DFT results

formula & system & functional & mean lattice thermal conductivity at 300 K by the Boltzmann equation in a learned potential [W/(m K)] & lattice thermal conductivity in its best direction at 300 K by the Boltzmann equation in a learned potential [W/(m K)] & lattice thermal conductivity in its worst direction at 300 K by the Boltzmann equation in a learned potential [W/(m K)] & ratio of the best direction's lattice thermal conductivity to the worst's at 300 K by the Boltzmann equation in a learned potential & mean lattice thermal conductivity with one isotope of each element at 300 K by the Boltzmann equation in a learned potential [W/(m K)] & mean width of the phonons, as a share of their frequency, at 300 K by the Boltzmann equation in a learned potential [%] \\
\hline
α-quartz beryllium difluoride & temperature: 300 & Boltzmann equation in PET-MAD, on a structure that the potential relaxed and DFT didn't & 2.69 & 3.65 & 2.21 & 1.65 & 2.69 & 5.1 \\